Task: estimate the r2SCAN+rVV10 result for Sr<sub>3</sub>InO [C2/m].
Answer: states at the Fermi level 0.32 per eV per atom

Task: estimate the r²SCAN result for CdSO4·H2O [P21/c].
Answer: mean Bader basin volume (Cd) 14.4 Å³, mean Bader basin volume (H) 1.5 Å³, mean Bader basin volume (S) 3.5 Å³ and mean Bader basin volume (O) 15.4 Å³

Task: estimate the r2SCAN+rVV10 result for K2Tl3InBr6 [C2/m].
Answer: hole mass (along c) 0.38 m_e and hole mass (along b) 0.40 m_e

Task: estimate the r²SCAN result for La<sub>2</sub>Be<sub>2</sub>O<sub>5</sub> [C2/c].
Answer: distance to the next valence band 0.15 eV

Task: estimate the r²SCAN result for Ni<sub>5</sub>AlSi [P4/mmm].
Answer: log moment slope with log volume 2.38 and hydrostatic bulk modulus 195 GPa

Q: What does r²SCAN give for Ba<sub>4</sub>ZnAl<sub>3</sub> [Pmm2]?
A: The states at the Fermi level per eV per atom of its element (Ba 5d) is 0.84, the states at the Fermi level per eV per atom of its element (Zn 3d) is 0.010 and the states at the Fermi level per eV per atom of its element (Al 3p) is 0.65.

Task: estimate the r²SCAN result for Mg<sub>2</sub>IrSi<sub>2</sub> [P4/mbm].
Answer: field gradient Vzz (Mg) -0.43 ×10²¹ V/m², field gradient's asymmetry (Mg) 0.45, quadrupole coupling size (Mg) 2.08 MHz, highest NQR line (Mg) 0.601 MHz, field gradient Vzz (Si) 3.64 ×10²¹ V/m² and field gradient's asymmetry (Si) 0.71

Task: estimate the r²SCAN result for YScAu<sub>4</sub>Ga<sub>2</sub> [R-3m].
Answer: colour CIELAB (L*) 84, colour CIELAB (a*) 2, colour CIELAB (b*) 12 and colour CIELAB (C*) 12

Q: What does r²SCAN give for La<sub>4</sub>Co<sub>3</sub>In<sub>16</sub> [P4/mmm]?
A: The electrons per atom (filled shells, In 5s) is 1.1, the band centre from the Fermi level (filled shells, In 5s) is -5.50 eV, the electrons per atom (filled shells, In 5p) is 1.9 and the band centre from the Fermi level (filled shells, In 5p) is -2.83 eV.

Q: What does r²SCAN give for La<sub>2</sub>Ni<sub>15</sub>Rh<sub>2</sub> [R-3m]?
A: The volume is 13.1 Å³/atom.

Q: What does r2SCAN+rVV10 give for Tl<sub>2</sub>PuS<sub>3</sub> [P2<sub>1</sub>/m]?
A: The electron density of states mass is 9.3 m_e, the effective density of conduction states at 300 K is 7.1e+20 per cm³, the distance to the next conduction band of its spin is 0.00 eV, the hole mass is 1.4 m_e, the hole density of states mass is 1.9 m_e and the effective density of valence states at 300 K is 6.7e+19 per cm³.

Task: estimate the r2SCAN+rVV10 result for Cs<sub>2</sub>RbCa<sub>2</sub>Cl<sub>7</sub> [I4/mmm].
Answer: quadrupole coupling size (Rb) 1.52 MHz, highest NQR line (Rb) 0.759 MHz, field gradient Vzz (Ca) -0.36 ×10²¹ V/m², field gradient's asymmetry (Ca) 0.00, quadrupole coupling size (Ca) 0.357 MHz and highest NQR line (Ca) 0.076 MHz

Task: estimate the r²SCAN result for GaTaO4 [Pnc2].
Answer: nearest neighbours (Ta–O) 1.90 Å and nearest neighbours (Ga–O) 1.95 Å

Q: What does r²SCAN give for Sc<sub>2</sub>CrFe<sub>3</sub> [P6<sub>3</sub>/mmc]?
A: The interband ε2 (0.5 eV) is 52, the interband ε2 (0.75 eV) is 47, the interband ε2 (1 eV) is 46, the interband ε2 (1.25 eV) is 32, the interband ε2 (1.5 eV) is 25 and the interband ε2 (2 eV) is 22.

Task: estimate the r2SCAN+rVV10 result for AgPaSe<sub>3</sub> [C2/m].
Answer: electrons per atom (filled shells, Ag 4d) 9.8, band centre from the valence band top (filled shells, Ag 4d) -3.56 eV, electrons per atom (filled shells, Pa 6d) 2.8, electrons per atom (filled shells, Pa 5f) 1.7, band centre from the valence band top (filled shells, Pa 5f) -1.33 eV and electrons per atom (filled shells, Se 4p) 4.4

Q: What does r²SCAN give for ZrZnSi [Pnma] (remark: metallic, and in good metals electrons carry most of the heat)?
A: The bulk over shear modulus is 1.54, the longitudinal sound speed is 6.27 km/s, the transverse sound speed is 3.70 km/s, the mean sound speed is 4.10 km/s, the Debye temperature is 481 K and the minimum lattice thermal conductivity is 1.2 W/(m K).